Within PBE+D3, a (11-20)-oriented AgAuCuSn surface in No. 156 (8.4 Å thin film) (remark: doubtful: it includes the strain energy of another functional's geometry) is found to have a surface energy of 1.1 J/m².
Within LDA, the (11-20) surface of Zr2AlC MAX phase in P63/mmc (8.2 Å film) is found to have a surface energy of 2.3 J/m².
Within SevenNet-0 (machine-learned potential), the (001) surface of CoNiSi2 in P21 (17.9 Å film) is found to have a surface energy of 0.9 J/m².
Within LDA (VWN), the (10-10) surface of hcp Mg in P63/mmc (11.0 Å film) (remark: doubtful: it includes the strain energy of another functional's geometry) is found to have a surface energy of 0.7 J/m². In the lab, Mg (P63/mmc) shows a mean surface energy of 0.79 J/m².
The (11-20) surface of Cd2SSe in P3m1 (4.2 Å film) was studied in PET-MAD-S 1.6 (machine-learned potential), where its surface energy equals 0.3 J/m².
Within WC, a (110)-oriented B2 ScAl surface in No. 221 (16.6 Å thin film) (remark: doubtful: it includes the strain energy of another functional's geometry) is found to have a surface energy of 1.4 J/m².
Within PET-MAD-S 1.6 (machine-learned potential), a (11-20)-oriented Pb₂SeTe surface in No. 166 (9.0 Å thin film) is found to have a surface energy of 0.3 J/m².
a (11-20)-oriented GaAlN₂ surface in No. 166 (4.4 Å thin film) was studied in MACE-MPA-0 (machine-learned potential), where its surface energy equals 2.1 J/m².
a (0001)-oriented HfC surface in No. 194 (7.0 Å thin film) was studied in PBEsol (remark: doubtful: it includes the strain energy of another functional's geometry), where its surface energy equals 1.9 J/m². When HfC (phase not stated) is measured, the mean surface energy is 2.13 J/m² (1723 K, multiphase equilibrium).
Within SevenNet-l3i5+D3(BJ) (machine-learned potential), a (010)-oriented HfZrO₄ surface in No. 11 (3.6 Å thin film) is found to have a surface energy of 1.2 J/m².
a (110)-oriented α-Ta surface (13.9 Å thin film) was studied in LDA (remark: doubtful: it includes the strain energy of another functional's geometry), where its surface energy equals 2.7 J/m². In experiments on Ta (Im-3m), the mean surface energy is 2.5 J/m² (at the melting point).
a (110)-oriented Cu surface in No. 225 (10.1 Å thin film) was studied in EAM (force field), where its surface energy equals 1.4 J/m². As measured, Cu (Fm-3m) has a mean surface energy of 1.65 J/m² (solid-vapor).
a (100)-oriented TiNbO₄ surface in No. 65 (9.9 Å thin film) was studied in PBEsol, where its surface energy equals 1.0 J/m².
The (11-20) surface of ZnHgTe2 in R3m (9.1 Å film) was studied in PBE+D3(BJ) (remark: doubtful: it includes the strain energy of another functional's geometry), where its surface energy equals 0.3 J/m².
Within PBEsol, a (010)-oriented Cu₂InAlO₄ surface in No. 12 (7.6 Å thin film) is found to have a surface energy of 1.0 J/m².
a (001)-oriented CdSb surface in No. 61 (17.1 Å thin film) was studied in revPBE (remark: doubtful: it includes the strain energy of another functional's geometry), where its surface energy equals 0.2 J/m².